Calculated properties

ZrSn3S3Se5 (Pm), neutral S vacancy (next to 1 Sn and 2 Zr), 24-atom cell by rSCAN => computed widest gap near the Fermi level 0.478 eV, computed gap between filled and empty levels 0.478 eV
potassium fluoride (KF) (#225), (001) facet, 10.6 Å slab by GGA-PBEsol => ionization potential 6.06 eV [experiment: KF (Fm-3m): ionisation energy 10.44 eV (photoelectric threshold)]
calcite-type GaBO3 (R-3c), Sn substituting for B, 1 in 8 by GGA-PBEsol => lattice constant a 4.696 Å, lattice constant c 14.41 Å, mean distance from the doped site to its 3 nearest neighbours 1.956 Å, change in volume per atom 6.468 %
W3S5Se (#8) by r²SCAN+D3(BJ) => volume 18.4 Å³/atom